The (110) facet of TaNi4Al5 in No. 123 (4.0 Å thick) was studied in r²SCAN+rVV10 (remark: doubtful: it includes the strain energy of another functional's geometry), where its E_surf equals 2.1 J/m². The (100) facet of Ca2Pd2Ga in No. 15 (9.5 Å thick) was studied in rev-vdW-DF2 (remark: doubtful: it includes the strain energy of another functional's geometry), where its E_surf equals 1.0 J/m².